LAK on r2SCAN geometries predicts that an O atom (bonded to 1 In, 1 Ga and 2 Zn; 3.38 Å from the defect) at an O vacancy (charge +2; the missing O was bonded to 1 Ga and 2 Zn; nearest metals Ga at 2.5 Å, Zn at 2.8 Å, Zn at 2.9 Å, In at 3.0 Å and Ga at 3.7 Å) in low-density a-InGaZnO4 model with ρ = 4.75 g·cm⁻³ (remark: such values missed their lab check; a learned potential made the glass) has a ¹⁷O C_Q of 1.80 MHz.
HSE06 on r2SCAN geometries gives an O atom (bonded to 2 Ga and 2 Zn; to 2 Ga and 1 Zn without the defect; 2.77 Å from the defect) at interstitial H (charge -1; as a hydroxyl; nearest metals Ga at 2.4 Å, Zn at 2.4 Å, Ga at 2.7 Å, Ga at 2.8 Å and Ga at 2.8 Å) in amorphous Ga-Zn-O with Ga:Zn = 1:1 (remark: such values missed their lab check; a learned potential made the glass; metals trap two of the electrons, and in HSE06 such forms are almost never as stable as charge +1; includes a lasting rearrangement of the glass) a ¹⁷O C_Q of 2.85 MHz.